an isolated pair of neutral Cu and Sb atoms (lowest electronic state found) was studied in scalar-relativistic r2SCAN, where its energy gap between the two lowest electronic configurations found at 1.3 Å equals 0.22 eV and its energy gap between the two lowest electronic configurations found at 1.4 Å equals 0.72 eV.

One impact of a neutral 25 eV Ar atom on rearranged configuration of F- and NH-bearing amorphous Si₃N₄ (incident along the normal, on a line that passes 0.33 Å from H 1.0 Å below the top and 0.78 Å from N 1.8 Å below the top, slab at 0 K, at the moment of the greatest force on the projectile) was studied in PBEsol on r2SCAN geometries (remark: not checked against measurements; one trajectory, not a mean; a learned potential made the glass), where its potential energy relative to the slab at rest and the projectile at infinity equals 7.47 eV.

Within optB88-vdW//rev-vdW-DF2, CH₃C(CH₂)CH₃(a) → CH₃C(CH₂)CH₂(a) + H(a) on NiAl(110)-Al/Ni (remark: not checked against measurements) is found to have a reaction energy for separately adsorbed reactants and products of 0.32 eV.

Within ωB97X-D3(BJ), the gas-phase reaction Si(CH3)3(NHSi(CH3)3) + Si(OH)(OSiH3)3 → Si(OH)(CH3)3 + Si(CH3)3(NHSi(OSiH3)3) (second reactant: a molecular model of a lone silanol; surface modeled: silica) is found to have a d(Si–O) of the new bond in the first product of 1.66 Å, a Mayer bond order of the first product's new silicon–oxygen bond of 1.19, a Si Hirshfeld charge (first product) of 0.44 e, a r_Si–N (new bond in product 2) of 1.69 Å, a Si–N Mayer bond order in the second product (new bond) of 1.25 and a Hirshfeld charge of the reaction-site Si atom in the second product of 0.58 e.

an isolated neutral Li–V atom pair (different orbitals for different spins, lowest state found) was studied in scalar-relativistic LDA (remark: unlike r2SCAN's), where its Nα − Nβ at R = 0.25 Å equals 0.00, its Nα − Nβ at R = 0.3 Å equals 0.00, its Nα − Nβ at R = 1.1 Å equals 0.00, its Nα − Nβ at R = 1.2 Å equals 0.00 and its Nα − Nβ at R = 1.3 Å equals 4.

An In atom (bonded to 6 O; 3.31 Å from the defect) at interstitial H (charge -1; as H on metal; nearest metals Ga at 1.5 Å, Zn at 2.5 Å, In at 2.6 Å, Zn at 2.9 Å and In at 3.3 Å) in amorphous InGaZnO4 (cooled at 270 K/ps) was studied in DFT-r2SCAN (remark: such values missed their lab check, which had only other elements; a learned potential made the glass; usually not the lowest form at this charge), where its nuclear quadrupole interaction constant C_Q(¹¹⁵In) equals 273 MHz and its quadrupolar asymmetry equals 0.88.

the surface reaction Si₃H₈(ad) → SiH₃SiH₂(ad) + SiH₃(ad) on Si-terminated TiSi₂(021) (C49 phase, axis order a < c < b) was studied in optB88-vdW//rev-vdW-DF2 (remark: the same calculation in rev-vdW-DF2 missed its lab check; an adsorbate has partly split; further bonds break past the saddle), where its activation barrier relative to the adsorbed reactant equals 0.17 eV.

A Cl atom (in Cl2HHfO2; bonded to Hf; one of 2 alike) of the adsorbed product of the step O-HfCl3* + H2O2 → O-HfCl2(OOH)* + HCl (earlier: HfCl4 binds at O-H and loses Cl as HCl) on low-cristobalite SiO₂ (101) facet terminated by single silanols at 4.9/nm² (adsorbate coverage of 0.61 per nm²) was studied in r2SCAN ΔSCF on r2SCAN+rVV10 geometries (remark: not checked against measurements; the product may have lower forms), where its Cl 2p3/2 XPS chemical shift referenced to the Cl atom bonded to Hf in the free HfCl₄ molecule equals -1.32 eV, its Cl 2p3/2 binding-energy shift excluding final-state relaxation, relative to Cl bound to Hf in gaseous HfCl₄ equals -0.81 eV and its screening contribution to the Cl 2p3/2 binding energy shift with respect to Cl bound to Hf in gaseous HfCl₄ equals -0.51 eV.

a supported Mo_6 cluster on 1L PtSe₂ (1T polytype) (no reaction with the surface) was studied in HSE06+D3(BJ)//r2SCAN+rVV10 (remark: the same calculation in r2SCAN+rVV10 missed its lab check; a larger cell may hold a lower, longer shape; rests on an intact structure that is metastable against reacting with the surface; the flat form isn't level), where its energy of the heaped or upright form less the flat-lying form equals -1.17 eV.

An ordered alloy with Ti substituting for 1 of 16 Si atoms in elemental silicon (space group No. 227) (F4̄3m Si₁₅Ti cell, zero net charge, (111)[112̄] shear deformation with all other strains free to relax) was studied in DFT-r2SCAN, where its elastic strain energy per atom at a shear strain of 1.4% equals 0.5 meV/atom, its elastic strain energy per atom at a shear strain of 3.5% equals 3.3 meV/atom, its elastic strain energy per atom at a shear strain of 7% equals 13.0 meV/atom, its elastic strain energy per atom at a shear strain of 10.5% equals 28.7 meV/atom, its elastic strain energy per atom at a shear strain of 14% equals 49.7 meV/atom and its elastic strain energy per atom at a shear strain of 17.5% equals 75.1 meV/atom.

ZnO in the B1 (NaCl) phase (stress-free, space group Fm-3m) was studied in DFT-PBEsol (remark: not checked against measurements; the relaxation didn't fully converge), where its frequency of the lowest optical mode at Γ in the 16-atom cell without LO-TO splitting equals 131 cm⁻¹ and its highest Γ-point optical phonon frequency (16-atom cell, without LO-TO splitting) equals 503 cm⁻¹.

Within CCSD(T)//ωB97X-D3(BJ), the gas-phase dissociative electron attachment e⁻ + MoCp(NH2) → MoCp⁻ + NH2 (remark: not checked against measurements) is found to have a thermochemical threshold at 0 K of 3.27 eV.